Calculated properties

Task: estimate the MACE-MPA-0 (machine-learned potential) result for ordered FeCoPd2As1.5P0.5 (Fmm2).
Answer: bulk modulus B0 174 GPa

Q: What does HSE give for the CsKS(1 0 0) surface (P4/nmm) (12.6 Å film)?
A: The mean nearest-neighbour distance is 3.170 Å, the film thickness t from the outermost nuclear positions is 11.22 Å and the min. internuclear distance is 2.978 Å.

Task: estimate the r2SCAN+rVV10 result for Pb replacing Li (Pb(Li)) (6-fold site) in ordered Cs0.4Li0.6At (C2/m) (1 in 9) (remark: doubtful: it includes the strain energy of another functional's geometry).
Answer: substitution energy 2.52 eV

Q: What does GGA-PBEsol give for a neutral Te vacancy (next to 2 Ti and 1 Zr) in a sheet of Zr2TiTe6 (27-atom cell)?
A: The vacuum work function is 4.72 eV.

Q: What does r²SCAN give for Pb2Cd2Sn4TeS7 (Cm) (remark: doubtful: it includes the strain energy of another functional's geometry)?
A: The formation energy is -0.48 eV/atom.

Task: estimate the Stillinger-Weber (force field) result for ordered Hg0.4Zn0.6Se0.1S0.1Te0.8 (Cm).
Answer: Voigt–Reuss–Hill shear modulus 18.58 GPa, Young's modulus E in the Hill approximation 49.65 GPa, max. Γ phonon freq. (computed cell) 391.0 cm-1, Hg2Zn3SeTe4–Hg2Zn3STe4 mixing energy (R3m endmembers as reference) -0.245 meV atom⁻¹, Voigt-Reuss-Hill Poisson ratio ν_VRH 0.337 and polycrystalline longitudinal elastic wave velocity vl 3.362 km/s

Q: What does vdW-DF3-opt1 give for the Br5InTl4(1 0 0) surface (I4/m) (20.7 Å film)?
A: The CBM depth below vacuum is 3.33 eV.

Task: estimate the GFN1-xTB (tight binding) result for ordered Ga0.5Al0.5P0.75As0.25 (Cmm2).
Answer: bulk modulus B0 61 GPa

Task: estimate the GGA-PBEsol result for Se2TeY2 (Immm).
Answer: bulk modulus B0 41 GPa

Task: estimate the BEEF-vdW result for Pb replacing In (Pb(In)) (6-fold site) in In7Sn3 (P63mc) (1 in 28).
Answer: electronic density of states near the Fermi level (within about 0.4 eV) 0.512 states/eV per atom

Q: What does DFT-LDA give for neutral antisite Ag on the Y sublattice (Ag(Y)) (site 2 of 3) in Ag4CaY3 (P4/mmm) (32-atom cell)?
A: The electronic density of states near the Fermi level (within about 0.4 eV) is 0.719 states/eV per atom.

Q: What does HSEsol give for Zn substituting for Mg (10-fold site) in Mg12Sc (I4/mmm) (8.33% Zn)?
A: The electronic density of states near the Fermi level (within about 0.4 eV) is 0.372 states/eV per atom.

Task: estimate the AM05 result for As3Sc4Se (Pm-3m) (remark: doubtful: it includes the strain energy of another functional's geometry).
Answer: formation energy -1.54 eV/atom

Q: What does LDA+U give for a nanosheet of ClCrS (Pmmn) (2 layers)?
A: The computed band gap Eg is 0.77 eV.

Task: estimate the GGA-PBEsol result for a (100) slab of CaRbSb (about 11 Å thick, with Sr for the outermost Ca).
Answer: computed smallest valence-to-conduction band gap at the same k-point 1.036 eV

Task: estimate the r²SCAN result for the ordered Li2S0.5Se0.5(1 0 1) surface (P4/mmm) (6.7 Å film).
Answer: CBM depth below vacuum 0.93 eV